Calculated properties

| Compound | Symmetry | Method | Result |
|---|---|---|---|
| Ba2RhPaO6 | Fm-3m | DFT (r2SCAN) | Ba 5p orbital occupancy per atom 5.9; occupied Ba 5p band center relative to the valence band maximum -12.29 eV; Rh 4d orbital occupancy per atom 7.2; occupied Rh 4d band center relative to the valence band maximum -2.27 eV; Pa 6d orbital occupancy per atom 1.7; occupied Pa 6d band center relative to the valence band maximum -4.26 eV |
| fresnoite-type (NH₄)₂V₃O₈ | - | r2SCAN+U+rVV10 | N 2p orbital occupancy per atom 4.2; occupied N 2p band center relative to the valence band maximum -8.86 eV; H 1s orbital occupancy per atom 0.4; occupied H 1s band center relative to the valence band maximum -8.87 eV; V 3d orbital occupancy per atom 3.0; occupied V 3d band center relative to the valence band maximum -4.61 eV |
| Cu1 Ti4 Zr1 | P4/mmm | DFT (r2SCAN) | Zr 4d orbital occupancy per atom 3.3; occupied Zr 4d band center relative to the Fermi level -1.43 eV; Ti 3d orbital occupancy per atom 2.9; occupied Ti 3d band center relative to the Fermi level -1.32 eV; Cu 3d orbital occupancy per atom 9.7; occupied Cu 3d band center relative to the Fermi level -3.58 eV |
| Cu1 F6 In1 Rb1 | Imma | r2SCAN+U | In 5p orbital occupancy per atom 0.5; occupied In 5p band center relative to the valence band maximum -3.98 eV; F 2p orbital occupancy per atom 5.7; occupied F 2p band center relative to the valence band maximum -2.98 eV |
| Ba2PdP2 | C2/m | r2SCAN+rVV10 | Ba 5p orbital occupancy per atom 6.0; occupied Ba 5p band center relative to the Fermi level -13.24 eV; Pd 4d orbital occupancy per atom 9.4; occupied Pd 4d band center relative to the Fermi level -3.02 eV; P 3p orbital occupancy per atom 4.3; occupied P 3p band center relative to the Fermi level -2.20 eV |
| Al1 Cu1 Ni1 Zr1 | P6₃mc | DFT (r2SCAN) | Al 3p orbital occupancy per atom 2.6; occupied Al 3p band center relative to the Fermi level -3.00 eV |
| C₁₃H₁₀N₂O₆S | P1̄ | r2SCAN+rVV10 | N 2p orbital occupancy per atom 2.9; occupied N 2p band center relative to the valence band maximum -6.46 eV; S 3p orbital occupancy per atom 1.5; occupied S 3p band center relative to the valence band maximum -7.51 eV |
| Ag2Ga5Al5 | C2/m | DFT (r2SCAN) | Ag 4d orbital occupancy per atom 9.7; occupied Ag 4d band center relative to the Fermi level -5.87 eV; Ga 4s orbital occupancy per atom 1.2; occupied Ga 4s band center relative to the Fermi level -5.54 eV; Ga 4p orbital occupancy per atom 2.0; occupied Ga 4p band center relative to the Fermi level -4.11 eV |